A Ga atom (bonded to 4 O at 1.85 to 1.94 Å) in amorphous InGaZnO4 of low density (5.24 g/cm³) (defect-free, quenched sample 2) was studied in LAK on r2SCAN geometries (remark: such values missed their lab check; a learned potential made the glass), where its NQCC C_Q for Ga-71 equals 17.6 MHz. A Ga atom (bonded to 4 O; 2.80 Å from the defect) at interstitial H (charge -1; as a hydroxyl; nearest metals In at 2.4 Å, In at 2.5 Å, Ga at 2.8 Å, In at 2.9 Å and In at 3.0 Å) in amorphous In-Ga oxide (In:Ga = 1:1) was studied in LAK on r2SCAN geometries (remark: such values missed their lab check; a learned potential made the glass; it may ionize in a larger cell; metals trap two of the electrons, and in HSE06 such forms are almost never as stable as charge +1; includes a lasting rearrangement of the glass), where its NQCC C_Q for Ga-71 equals -12.4 MHz. Within HSE06 on r2SCAN geometries, a Ga atom (bonded to 4 O at 1.84 to 1.90 Å) in a-InGaZnO (In:Ga:Zn = 1:2:1) (sample 3, generated by quenching, no defect introduced) (remark: such values missed their lab check; a learned potential made the glass) is found to have a NQCC C_Q for Ga-71 of 19.1 MHz. A Ga atom (bonded to 4 O; to 5 O without the defect; 3.82 Å from the defect) at interstitial H (charge -1; as H on metal; nearest metals Ga at 1.5 Å, Ga at 1.8 Å, Ga at 3.0 Å, Ga at 3.1 Å and Ga at 3.2 Å) in amorphous Ga-Zn-O with Ga:Zn = 5:1 was studied in LAK on r2SCAN geometries (remark: such values missed their lab check; a learned potential made the glass; usually not the lowest form at this charge), where its NQCC C_Q for Ga-71 equals 14.9 MHz. Within r2SCAN meta-GGA, a Ga atom (bonded to 4 O at 1.80 to 1.89 Å) (the lower in coupling of 2 such) in amorphous In-Ga-O with In:Ga = 2:1 (sample 1, generated by quenching, no defect introduced) (remark: such values missed their lab check; a learned potential made the glass; the sign means little, as η is near 1) is found to have a NQCC C_Q for Ga-71 of 18.0 MHz and an EFG asymmetry parameter η of 0.94. A Ga atom (bonded to 4 O; 2.46 Å from the defect) at interstitial H (charge +1; as a hydroxyl; nearest metals Ga at 2.5 Å, In at 2.7 Å, Ga at 2.8 Å, In at 3.1 Å and Ga at 3.2 Å) in a-InGaZnO (In:Ga:Zn = 1:4:1) was studied in HSE06 on r2SCAN geometries (remark: such values missed their lab check; a learned potential made the glass), where its NQCC C_Q for Ga-71 equals -11.3 MHz. A Ga atom (bonded to 4 O at 1.86 to 1.91 Å) in amorphous Ga2O3 (defect-free, quenched sample 4) was studied in r2SCAN meta-GGA (remark: such values missed their lab check; a learned potential made the glass; the sign means little, as η is near 1), where its NQCC C_Q for Ga-71 equals 18.5 MHz and its EFG asymmetry parameter η equals 0.90. A Ga atom (bonded to 5 O; 3.25 Å from the defect) at interstitial H (charge -1; as a hydroxyl; nearest metals In at 2.6 Å, In at 2.7 Å, In at 2.8 Å, In at 2.9 Å and In at 3.1 Å) in amorphous In-Ga-O with In:Ga = 3:1 was studied in LAK on r2SCAN geometries (remark: such values missed their lab check; a learned potential made the glass; it may ionize in a larger cell; metals trap two of the electrons, and in HSE06 such forms are almost never as stable as charge +1), where its NQCC C_Q for Ga-71 equals 6.8 MHz.